[r²SCAN] orthorhombic Y3Pt2Si (Pnma): energy of formation = -1.17 eV/atom
[HSE] rhombohedral Bi2Ge7Te10 (R3m): calculated band gap = 0.31 eV
[a learned potential, which relaxed it where DFT didn't] triclinic Cs4Pb3P4S15 (P1): volume, as a learned potential alone relaxes it = 27.92 Å³ per atom, formation energy, as a learned potential alone relaxes it = -0.764 eV per atom, energy above rivals, as a learned potential alone relaxes it = 46 meV per atom
[GGA-PBE] Cu5Sn2Te7 (C2): net moment = 0.00 μB/atom
[DD-r2SCANH with spin-orbit coupling] orthorhombic BiTaO4 (Cmc21): excess of the least direct gap over the band gap by DD-r2SCANH = 0.63 eV
[r²SCAN] tetragonal Ba2LuTaO6 (I4/mmm): energy of formation = -3.48 eV/atom
[PBEsol, on the structure from r2SCAN+rVV10, of the electrons alone, at long wavelengths] rhombohedral CsLiLu2Se4 (R-3m): refractive index in PBEsol = 2.549, birefringence in PBEsol = 0.231
[r2SCAN+D4] AsI3 (P-1): energy above competing phases = 5 meV/atom
[an independent-particle absorption spectrum (r2SCAN, shifted to HSE06's gap)] orthorhombic Ca2CdSnS4 (Pmm2), gap: HSE06, wavelength: 589, thickness: 500: calculated height of the onset of absorption above the band gap = 1.32 eV, spread of the onset of absorption between polarisations = 0.22 eV, absorption coefficient at 589 nm = 6.33 per μm, limiting solar efficiency of a film 500 nm thick = 4.8 %, refractive index at 589 nm = 3.94, birefringence at 589 nm = 0.695
[GGA-PBEsol] trigonal NaPd2H2 (P-3m1): volume = 10.9 Å³/atom
[PBE linear response, mean field] tetragonal CoRh2Zn (P4/mmm), transition: Curie: mean-field Curie temperature by linear response = 570 K
[r2SCAN+U] orthorhombic BiCoO3 (Pcca): density = 7.59 g/cm³, energy above competing phases = 109 meV/atom
[GGA-PBE] monoclinic Mn2Hf2Ta2O11 (C2/m): energy of formation = -2.71 eV/atom
[r2SCAN+U] orthorhombic Mo2O3 (Pbcn): energy of formation = -1.91 eV/atom
[r2SCAN+rVV10] Ba2BeP2 (Ibam): energy of formation = -1.08 eV/atom
[r2SCAN+U+rVV10] tetragonal Cs2HgCrCl6 (I4/mmm): net moment = 0.00 μB/atom